First-principles data

| Formula | Space group | Case | Theory | Result |
|---|---|---|---|---|
| tetragonal V-Ru compound V3Ru2 (110) surface | #123 | 8.4 Å film | r²SCAN+rVV10 | work function 4.79 eV |
| rhombohedral VP2S6 | #146 | 2D sheet, 1 layer | rVV10 | magnetic moment 0.11 μB per atom |